Calculated properties

Ag₂HgSiSe₄ (space group I4̄2m) | r2SCAN+SOC | calculated smallest direct gap 0.335 eV
Be-Nb compound Be₂Nb (space group P6/mmm) | HSE06 | lowest optical phonon at the zone centre (negative if imaginary) 424.4 cm⁻¹
silver bismuth tungstate (space group P1̄) | HSE06 | electron effective mass 0.92 m_e
Ga₄Al₃PAs₆ (space group R3m), uniaxial strain ε = +3% along [0001] | optB86b-vdW | calculated band gap 0.66 eV
zinc-blende SiGe, +1.5% [001]/[110] shear strain | HSE03 | calculated band gap 0.89 eV [lab value: Si0.5Ge0.5 (alloy, amorphous): optical gap = 1.43 eV (film, hydrogenated a-Si,Ge:H, about 50 at.% Ge, magnetron sputtered, Tauc plot)]
BAl2N3 (space group Cmc21) | LDA | volume 8.6 Å³/atom
Rh-Au-Ag compound RhAuAg₄ (space group Pmmm) | HSE06 | volume 17.1 Å³/atom
barium strontium germanide BaSrGe (space group F4̄3m) | PET-OMAD-S (machine-learned potential) | bulk modulus 25 GPa
Hg2PI2 (space group P-1) | rVV10 | transverse speed of sound in a polycrystal 1.135 km/s | elastic Debye temperature 117.4 K
Au3Pd (space group Fmmm) | PBEsol | volume 16.3 Å³/atom
Pd-Ni-Al compound PdNi₂Al (space group P4/mmm) | PET-OMat-S (machine-learned potential) | formation energy -0.47 eV/atom
Ta-W-Rh compound TaW₅Rh₂ (space group P4̄m2) | PBEsol | lowest optical phonon at the zone centre (negative if imaginary) 70.29 cm⁻¹